RuN2 [Pnnm]
functional: PET-OMAD-S (machine-learned potential)
min. optical phonon freq. at Γ (imag. as negative): 168.9 cm^-1